DFT results

| crystal | space group | theory | computed electronic band gap [eV] |
|---|---|---|---|
| Al1 Na1 Te2 | #122 | HSE | 3.09 |